DFT results

- Sc2RuZn (Fm-3m): DFT (r2SCAN) Sc 3d PDOS per atom integrated over occupied states 2.0, normalized first moment of the occupied Sc 3d projected density of states about E<sub>F</sub> -1.87 eV, Ru 4d PDOS per atom integrated over occupied states 7.6, normalized first moment of the occupied Ru 4d projected density of states about E<sub>F</sub> -2.06 eV, Zn 3d PDOS per atom integrated over occupied states 9.9, normalized first moment of the occupied Zn 3d projected density of states about E<sub>F</sub> -7.41 eV
- Pd<sub>4</sub>Cu<sub>3</sub> (R-3m): DFT (r2SCAN) Pd 4d PDOS per atom integrated over occupied states 9.4, normalized first moment of the occupied Pd 4d projected density of states about E<sub>F</sub> -2.50 eV, Cu 3d PDOS per atom integrated over occupied states 9.8, normalized first moment of the occupied Cu 3d projected density of states about E<sub>F</sub> -2.14 eV
- K<sub>3</sub>Y(BO<sub>3</sub>)<sub>2</sub> (P-3m1): DFT (r2SCAN) O 2p PDOS per atom integrated over occupied states 5.0, occupied O 2p band centre relative to the VBM -2.58 eV
- inverse perovskite Sc<sub>3</sub>InN: DFT (r2SCAN) N 2p PDOS per atom integrated over occupied states 4.2, normalized first moment of the occupied N 2p projected density of states about E<sub>F</sub> -4.52 eV
- La<sub>2</sub>Pd<sub>3</sub>SnGe<sub>4</sub> (P-4m2): DFT (r2SCAN) La 5d PDOS per atom integrated over occupied states 2.1, normalized first moment of the occupied La 5d projected density of states about E<sub>F</sub> -2.70 eV, La 4f PDOS per atom integrated over occupied states 0.2, normalized first moment of the occupied La 4f projected density of states about E<sub>F</sub> -1.84 eV, Pd 4d PDOS per atom integrated over occupied states 9.2, normalized first moment of the occupied Pd 4d projected density of states about E<sub>F</sub> -3.69 eV
- Ba2Fe2AlF11 (P32): r2SCAN+U F 2p PDOS per atom integrated over occupied states 5.7, occupied F 2p band centre relative to the VBM -5.00 eV
- TlGaI4 (P21/c): r2SCAN+rVV10 Tl 6s PDOS per atom integrated over occupied states 2.0, occupied Tl 6s band centre relative to the VBM -3.77 eV, Tl 6p PDOS per atom integrated over occupied states 0.9, Ga 4s PDOS per atom integrated over occupied states 1.1, occupied Ga 4s band centre relative to the VBM -6.79 eV, Ga 4p PDOS per atom integrated over occupied states 1.8
- Ca6AlCr3Si6O24 (C2/c): r2SCAN+U O 2p PDOS per atom integrated over occupied states 5.2, occupied O 2p band centre relative to the VBM -3.23 eV
- CsHgF<sub>6</sub> (C2/m): DFT (r2SCAN) Cs 5p PDOS per atom integrated over occupied states 6.0, occupied Cs 5p band centre relative to the VBM -4.45 eV, Hg 5d PDOS per atom integrated over occupied states 8.9, occupied Hg 5d band centre relative to the VBM -7.13 eV, F 2p PDOS per atom integrated over occupied states 5.5, occupied F 2p band centre relative to the VBM -2.15 eV
- ordered Zr<sub>0.5</sub>Ti<sub>0.5</sub>Rh (P4/mmm): DFT (r2SCAN) Zr 4d PDOS per atom integrated over occupied states 3.0, normalized first moment of the occupied Zr 4d projected density of states about E<sub>F</sub> -2.21 eV, Ti 3d PDOS per atom integrated over occupied states 2.7, normalized first moment of the occupied Ti 3d projected density of states about E<sub>F</sub> -2.84 eV, Rh 4d PDOS per atom integrated over occupied states 8.3, normalized first moment of the occupied Rh 4d projected density of states about E<sub>F</sub> -3.18 eV
- Ba<sub>3</sub>Rh<sub>2</sub>IrO<sub>9</sub> (R-3m): DFT (r2SCAN) Ba 5p PDOS per atom integrated over occupied states 5.9, normalized first moment of the occupied Ba 5p projected density of states about E<sub>F</sub> -11.90 eV, Rh 4d PDOS per atom integrated over occupied states 7.0, normalized first moment of the occupied Rh 4d projected density of states about E<sub>F</sub> -3.85 eV, Ir 5d PDOS per atom integrated over occupied states 6.6, normalized first moment of the occupied Ir 5d projected density of states about E<sub>F</sub> -4.39 eV
- CoZnGa<sub>4</sub> (Ibam): DFT (r2SCAN) Co 3d PDOS per atom integrated over occupied states 8.0, normalized first moment of the occupied Co 3d projected density of states about E<sub>F</sub> -2.06 eV, Zn 3d PDOS per atom integrated over occupied states 10, normalized first moment of the occupied Zn 3d projected density of states about E<sub>F</sub> -7.93 eV, Ga 4s PDOS per atom integrated over occupied states 1.2, normalized first moment of the occupied Ga 4s projected density of states about E<sub>F</sub> -6.67 eV